rev-vdW-DF2 run on bare Co(0001), ordered monolayer of the carboxylic acid C13H23F3O2 (R-COOH → RCOO* + ½ H2, R = 12,12,12-trifluorododecyl), 3.81 molecules per nm², 1 per cell (remark: this kind of calculation missed its lab check; such changes were mostly too negative) finished: change in work function on coating = -0.56 eV
BEEF-vdW on rev-vdW-DF2 geometries run on bare GaN(10-10), ordered monolayer of the thiol C6HF5S (R-SH → RS* + H*, R = pentafluorophenyl, H* on a surface anion), 4.06 molecules per nm², 2 per cell (remark: this kind of calculation missed its lab check; such changes were mostly too negative) finished: change in work function on coating (the step in the vacuum level, with no band bending) = 1.05 eV
rev-vdW-DF2 run on adsorbate-free RuO2(110), ordered monolayer of the thiol C4H10S (R-SH → RS* + H*, R = butyl, H* on a surface anion), areal density 5.1 nm⁻², 2-molecule supercell (remark: this kind of calculation missed its lab check; r2SCAN+rVV10's magnetism here may be an artefact; such changes were mostly too negative; without spin, though the layer may be magnetic) finished: change in work function on coating = -2.23 eV
rev-vdW-DF2 run on hydroxylated (1-102) surface of α-Al2O3, with 4.1 terminal and 4.1 bridging OH per square nanometre, ordered monolayer of the aminosilane C8H21NSi (O-H* + R-SiMe2(NMe2) → O-SiMe2R* + HNMe2, R = butyl), areal density 2.74 nm⁻², 2-molecule supercell (remark: this kind of calculation missed its lab check; such changes were mostly too negative) finished: change in work function on coating (the step in the vacuum level, with no band bending) = 0.22 eV
rev-vdW-DF2 run on bare Rh(111) substrate, ordered monolayer of the thiol C2H6S (R-SH → RS* + ½ H2, R = ethyl), areal density 5.36 nm⁻², 1-molecule supercell (remark: this kind of calculation missed its lab check; such changes were mostly too negative) finished: change in work function on coating = -1.87 eV
r2SCAN+rVV10 on rev-vdW-DF2 geometries run on bare tetragonal SrTiO3(001), TiO2-ended, ordered monolayer of the carboxylic acid C9H18O2 (R-COOH → RCOO* + H*, R = octyl, H* on a surface anion), areal density 3.3 nm⁻², 1-molecule supercell (remark: this kind of calculation missed its lab check; such changes were mostly too negative) finished: change in work function on coating (the step in the vacuum level, with no band bending) = -0.92 eV
r2SCAN+rVV10 on rev-vdW-DF2 geometries run on bare Au(111) substrate, ordered monolayer of the sulfonic acid C4H10O3S (R-SO3H → RSO3* + ½ H2, R = butyl), areal density 4.58 nm⁻², 1-molecule supercell (remark: this kind of calculation missed its lab check; such changes were mostly too negative; without the herringbone reconstruction) finished: change in work function on coating = -1.50 eV
rev-vdW-DF2 run on adsorbate-free RuAl(110), ordered monolayer of the phosphonic acid C11H26NO3P (R-PO(OH)2 → RPO3H* + ½ H2, R = 11-aminoundecyl), areal density 3.19 nm⁻², 2-molecule supercell (remark: this kind of calculation missed its lab check; r2SCAN+rVV10's magnetism here may be an artefact; such changes were mostly too negative) finished: change in work function on coating = -1.75 eV